Calculated properties

Crystal	Space group	System	Method	Remark	Result
orthorhombic ZrSnTe4(1 1 0) surface	Imma	film 5.6 angstroms in thickness	GGA-PBEsol	doubtful	DOS near EF (about ±0.2 eV) 0.318 states/eV per atom
monoclinic Ag4Al7(0 0 1) surface	C2/m	film 13.1 angstroms in thickness	HSE12s	-	DOS near EF (about ±0.2 eV) 0.315 states/eV per atom
tetragonal Zr4NbC4(0 0 1) surface	I4/m	film 9.3 angstroms in thickness	MGGAC	-	DOS near EF (about ±0.2 eV) 0.428 states/eV per atom
Ti2Mo5	R-3m	(0001) surface, 19.1 Å film	HSE06	-	DOS near EF (about ±0.2 eV) 0.672 states/eV per atom
Rh2CuAl3	P4/mmm	-	vdW-DF-cx	-	DOS near EF (about ±0.2 eV) 0.232 states/eV per atom
orthorhombic AgCu9(1 0 0) surface	Cmmm	film 3.6 angstroms in thickness	r²SCAN	doubtful: the k-mesh, or the interpolation on it, may be too coarse	DOS near EF (about ±0.2 eV) 0.374 states/eV per atom
monoclinic Zr5Ru(1 0 0) surface	C2/m	film 15.4 angstroms in thickness	r²SCAN	-	DOS near EF (about ±0.2 eV) 1.159 states/eV per atom
MnFe2Ga	Immm	(100) surface, 8.8 Å film	r²SCAN	-	DOS near EF (about ±0.2 eV) 0.684 states/eV per atom; spin polarization near the Fermi level -43.21 %; maximum spin magnetic moment on a single atom 4.160 Bohr magnetons
tetragonal ScPd5Zn4(1 1 0) surface	P4/mmm	film 6.7 angstroms in thickness	HSE06	-	DOS near EF (about ±0.2 eV) 0.280 states/eV per atom
NbIr	-	(001) surface slab, ≈10 Å thick, Nb → Ta substitution at the outermost Nb sites	HSE06	-	DOS near EF (about ±0.2 eV) 0.597 states/eV per atom
Ta2Co3Cu3	Cm	(010) surface, 3.6 Å film	r²SCAN	-	DOS near EF (about ±0.2 eV) 0.397 states/eV per atom; spin polarization near the Fermi level -21.70 %; maximum spin magnetic moment on a single atom 1.720 Bohr magnetons
tetragonal ZrNbMn2(1 1 0) surface	P4/mmm	film 8.7 angstroms in thickness	LDA	-	DOS near EF (about ±0.2 eV) 1.056 states/eV per atom; spin polarization near the Fermi level -36.73 %; maximum spin magnetic moment on a single atom 1.716 Bohr magnetons
monoclinic KOsOCl4	C2/m	two-dimensional structure, 2 layers thick	rVV10	-	DOS near EF (about ±0.2 eV) 0.692 states/eV per atom
tetragonal TiV(0 0 1) surface	P4/nmm	film 6.4 angstroms in thickness	TM	doubtful: the cell isn't fully relaxed	DOS near EF (about ±0.2 eV) 1.216 states/eV per atom
Ni6Zn8Ga	R-3	(0001) surface, 9.7 Å film	HSE12s	-	DOS near EF (about ±0.2 eV) 0.401 states/eV per atom
tetragonal FeCo5	P4/mmm	-	HSE06	-	DOS near EF (about ±0.2 eV) 0.485 states/eV per atom; spin polarization near the Fermi level -63.01 %; maximum spin magnetic moment on a single atom 3.092 Bohr magnetons
monoclinic Ba2Sr6Ca(1 0 0) surface	C2/m	film 12.6 angstroms in thickness	r²SCAN	doubtful	DOS near EF (about ±0.2 eV) 1.502 states/eV per atom
TaRh	-	(001) surface slab, ~11 Å thick ({0001} of the parent hexagonal lattice)	mBEEF	-	DOS near EF (about ±0.2 eV) 0.813 states/eV per atom
VWRu	P4/nmm	(100) surface, 4.5 Å film	GGA-PBEsol	-	DOS near EF (about ±0.2 eV) 0.828 states/eV per atom; spin polarization near the Fermi level 16.32 %; maximum spin magnetic moment on a single atom 0.529 Bohr magnetons
MgRh4Zn3	R-3m	(11-20) surface, 8.5 Å film	GGA-PBEsol	doubtful	DOS near EF (about ±0.2 eV) 1.030 states/eV per atom
tetragonal RuIr4(1 1 0) surface	I4/m	film 8.5 angstroms in thickness	GGA-PBEsol	-	DOS near EF (about ±0.2 eV) 1.246 states/eV per atom
Ni3In2	P63/mmc	(10-11) surface, 8.5 Å film	vdW-DF3-opt1	-	DOS near EF (about ±0.2 eV) 0.590 states/eV per atom
monoclinic NbWSnS6	Cm	two-dimensional structure, 2 layers thick	vdW-DF3-opt2	-	DOS near EF (about ±0.2 eV) 0.391 states/eV per atom
orthorhombic TaRhSi(0 0 1) surface	Pnma	film 10.9 angstroms in thickness	GGA-PBEsol	-	DOS near EF (about ±0.2 eV) 0.664 states/eV per atom